Computed values

[r²SCAN+rVV10//rev-vdW-DF2] the reaction cyclo[CCH(O)CHCHCHCH2]* → cyclo[CCH(O)CHCHCHCH]* + H* on Rh(211) (remark: the same calculation in rev-vdW-DF2 missed its lab check; the slab's lower magnetic state isn't used): reaction barrier measured from the adsorbed reactant = 0.78 eV
[optB88-vdW//rev-vdW-DF2] reaction Ru(CH2CHCHCH2)(PhEt)* → Ru(CH2CHCHCH)(PhEt)* + H* on Ru(0001) precovered with 7.5 H per nm², 1.59 nm² cell, PhEt: ethylbenzene (remark: the same calculation in rev-vdW-DF2 missed its lab check on clean surfaces' barriers; the barrier may be far too high, as the path may not begin at the reactant's lowest pose): reaction barrier measured from the adsorbed reactant = 0.88 eV, ETS − E(gas-phase reactant) = -2.16 eV, change in transition-state energy from the clean surface, with both energies relative to the gas = 0.44 eV
[RPBE//rev-vdW-DF2] the reaction Ti(N(CH3)2)3(Cp)* → Ti(N(CH3)2)2(Cp)* + N(CH3)2* on Al-terminated Al3Ti(110) (remark: the reactant is unbound in this method, so this means little): reaction barrier measured from the adsorbed reactant = 0.92 eV
[r²SCAN+rVV10//rev-vdW-DF2] the reaction CH3CHCH* → CH3CCH* + H* on Al-terminated θ-CuAl2(001) (remark: the same calculation in rev-vdW-DF2 missed its lab check): reaction barrier measured from the adsorbed reactant = 1.16 eV
[optB88-vdW//rev-vdW-DF2] elementary step *N2H4 → 2 *NH2 on Mo(110) in the presence of 7.1 preadsorbed NH species per nm², slab cell with a surface area of 1.12 nm² (remark: the same calculation in rev-vdW-DF2 missed its lab check on clean surfaces' barriers; the layer has a lower arrangement that the search missed; the search may have missed a lower arrangement of the layer): reaction barrier measured from the adsorbed reactant = 0.24 eV, reverse barrier referenced to the products adsorbed separately = 3.16 eV, change in transition-state energy from the clean surface, with both energies relative to the gas = 0.66 eV
[r²SCAN+rVV10//rev-vdW-DF2] transfer of N(CH3)2 from adsorbed Al(N(CH3)2)I to the Al-terminated γ-TiAl(110) surface to leave adsorbed AlI (remark: the same calculation in rev-vdW-DF2 missed its lab check; the slab's lower magnetic state isn't used): reaction barrier measured from the adsorbed reactant = 1.03 eV
[RPBE//rev-vdW-DF2] surface reaction SiCl2* → SiCl* + Cl* on the Si-terminated MnP-type RhSi(011) surface (axes b < a < c): reaction barrier measured from the adsorbed reactant = 0.22 eV, ETS − E(gas-phase reactant) = -1.68 eV
[RPBE//rev-vdW-DF2] SiCl2SiCl3(a) → SiCl3(a) + SiCl2(a), CoSi2(110), Co/Si termination: reaction barrier measured from the adsorbed reactant = 0.84 eV
[RPBE//rev-vdW-DF2] loss of one H atom from adsorbed CH3N(CH3)CH2CHN(CH3)CH3 to the surface, forming CH3N(CH3)CH2CHN(CH2)CH3* and H*, on Si-terminated NiSi2(111): reaction barrier measured from the adsorbed reactant = 1.11 eV
[r²SCAN+rVV10//rev-vdW-DF2] chlorine transfer from cyclo[CH(SiCl3)CHCHCHCH]* to the Sc/Si-terminated ScSi(010) surface (forming cyclo[CH(SiCl2)CHCHCHCH]* + Cl*, axes c < a < b) (remark: the same calculation in rev-vdW-DF2 missed its lab check): reaction barrier measured from the adsorbed reactant = 0.21 eV, ETS − E(gas-phase reactant) = -1.65 eV
[RPBE//rev-vdW-DF2] the reaction Al(N(CH3)2)2(Cp)* → Al(N(CH3)2)(Cp)* + N(CH3)2* on Al/Co-terminated CoAl(110) (remark: the program warned about an electronic state): reaction barrier measured from the adsorbed reactant = 0.61 eV
[r²SCAN+rVV10//rev-vdW-DF2] transfer of one fluorine atom from adsorbed Mo(NH3)F2 to the Mo/N-terminated β-Mo2N(001) surface to leave adsorbed Mo(NH3)F (remark: the same calculation in rev-vdW-DF2 missed its lab check): reaction barrier measured from the adsorbed reactant = 0.84 eV
[RPBE//rev-vdW-DF2] dissociation of CH3N* into CH2N* and H* on Si-terminated hexagonal MoSi2(10-11): reaction barrier measured from the adsorbed reactant = 0.95 eV
[rev-vdW-DF2] the reaction HCO* → CH* + O* on N/Ti-terminated TiN(100) (remark: this method missed its lab check): reaction barrier measured from the adsorbed reactant = 0.83 eV
[RPBE//rev-vdW-DF2] the reaction Ir(CH3C(O)CHC(CH2)O)(acac)2* → Ir(acac)2* + CH3C(O)CHC(CH2)O* on Al/Ir-terminated IrAl(110), acac: acetylacetonate (remark: the barrier may be far too high, as the path may not begin at the reactant's lowest pose; only an estimate, as no saddle converged; the top lies below the separated reactants or products): reaction barrier measured from the adsorbed reactant = -0.93 eV
[r²SCAN+rVV10//rev-vdW-DF2] loss of one H atom from adsorbed CH3C to the surface, forming CH2C* and H*, on Si-terminated Mo5Si3(110) (remark: the same calculation in rev-vdW-DF2 missed its lab check): reaction barrier measured from the adsorbed reactant = 0.52 eV
[optB88-vdW//rev-vdW-DF2] the reaction CHOH* → CH* + OH* on Si/Ti-terminated Ti5Si3(0001) (remark: the same calculation in rev-vdW-DF2 missed its lab check; the program warned about an electronic state): reaction barrier measured from the adsorbed reactant = 0.09 eV
[rev-vdW-DF2] reaction Ti(N(CH3)2)2(Cp)* → Ti(N(CH3)2)(Cp)* + N(CH3)2* on Si-terminated C54-TiSi2(111) (remark: this method missed its lab check): reaction barrier measured from the adsorbed reactant = 0.32 eV
[rev-vdW-DF2] the reaction CCHCHO* → CCHCO* + H* on Cu(111) (remark: this method missed its lab check): reaction barrier measured from the adsorbed reactant = 1.15 eV
[optB88-vdW//rev-vdW-DF2] NH2* → NH* + H* on Al/Ni-terminated NiAl(110) (remark: the same calculation in rev-vdW-DF2 missed its lab check): reaction barrier measured from the adsorbed reactant = 1.03 eV
[rev-vdW-DF2] H-transfer step from adsorbed CH3CH(CH3)O to the Ir(111) surface, CH3CH(CH3)O* → CH3C(CH3)O* + H* (remark: this method missed its lab check): reaction barrier measured from the adsorbed reactant = 0.25 eV
[optB88-vdW//rev-vdW-DF2] reaction Co(Me-amd)* → Co(CH3NC(CH3)NCH2)* + H* on Co/Si-terminated CoSi(100), Me-amd: N,N'-dimethylacetamidinate (remark: the same calculation in rev-vdW-DF2 missed its lab check; the barrier may be too low, as DFT didn't follow the whole path; the top lies below the separated reactants or products): reaction barrier measured from the adsorbed reactant = 0.26 eV
[RPBE//rev-vdW-DF2] CH2CC_ad → CHCC_ad + H_ad on PtSi (011) (Si-terminated, axes b < a < c) (remark: the barrier may be too low, as DFT didn't follow the whole path): reaction barrier measured from the adsorbed reactant = 1.84 eV
[optB88-vdW//rev-vdW-DF2] splitting of surface-bound Rh(CH3C(CH2)CH3)F5 into RhF5 and CH3C(CH2)CH3 adsorbates on the aluminum/rhodium-terminated (110) face of RhAl (remark: the same calculation in rev-vdW-DF2 missed its lab check; only an estimate, as no saddle converged): reaction barrier measured from the adsorbed reactant = 0.38 eV
[RPBE//rev-vdW-DF2] CH2NH* dissociation to CH2* and NH* on the mixed Ni/Si termination of NiSi(010) (b < a < c setting): reaction barrier measured from the adsorbed reactant = 1.72 eV, ETS − E(gas-phase reactant) = 0.01 eV
[optB88-vdW//rev-vdW-DF2] reaction Hf(N(CH3)2)(NH3)* → Hf(HN(CH3)2)(NH2)* on Hf/N-terminated HfN(100) (remark: the same calculation in rev-vdW-DF2 missed its lab check; the program warned about an electronic state; further bonds break past the saddle): reaction barrier measured from the adsorbed reactant = 1.08 eV
[r²SCAN+rVV10//rev-vdW-DF2] reaction Ir(CH2CHCH2)(CH2CCH2)* → Ir(CH2CHCH2)* + CH2CCH2* on Si-terminated IrSi(011) (axes b < a < c) (remark: the same calculation in rev-vdW-DF2 missed its lab check): reaction barrier measured from the adsorbed reactant = 0.86 eV
[RPBE//rev-vdW-DF2] the reaction RuHCl(CO)3* → RuCl(CO)3* + H* on Al-terminated RuAl(100) (remark: the barrier may be too low, as DFT didn't follow the whole path): reaction barrier measured from the adsorbed reactant = 0.62 eV
[RPBE//rev-vdW-DF2] breakdown of CH3CO already adsorbed on platinum (111) into CH3* and CO*: reaction barrier measured from the adsorbed reactant = 1.35 eV
[r²SCAN+rVV10//rev-vdW-DF2] reaction NH* → H* + N* on Si-terminated TiSi(210) (axes b < c < a) (remark: the same calculation in rev-vdW-DF2 missed its lab check): reaction barrier measured from the adsorbed reactant = 1.65 eV
[r²SCAN+rVV10//rev-vdW-DF2] reaction Ru(dmbd)(CO)3* → Ru(CH3C(CH)C(CH2)CH3)(CO)3* + H* on Ru/Si-terminated CsCl-type RuSi(110) precovered with 1.2 dmbd per nm², 1.7 nm² cell, dmbd: 2,3-dimethylbutadiene (remark: the same calculation in rev-vdW-DF2 missed its lab check on clean surfaces' barriers): reaction barrier measured from the adsorbed reactant = 1.13 eV, ETS − E(gas-phase reactant) = 0.29 eV, change in transition-state energy from the clean surface, with both energies relative to the gas = 0.20 eV
[rev-vdW-DF2] the reaction SiI2N(C(CH3)(NCH3))(CH3)* → SiIN(C(CH3)(NCH3))(CH3)* + I* on Ni-terminated δ-Ni2Si(100) (axes b < a < c) (remark: this method missed its lab check): reaction barrier measured from the adsorbed reactant = 0.06 eV